At the r2SCAN+U level, mullite-type Al₂Fe₂Bi₂O₉ shows a rigidity modulus of 61 GPa and an E-modulus of 151 GPa.
At the isotropic Eliashberg theory in r2SCAN level, aluminum titanium nitride (AlTi₄N₃) (space group P6₃/mmc) shows a Tc (iso. Eliashberg, r2SCAN, incl. any SOC correction) of 0.0 K.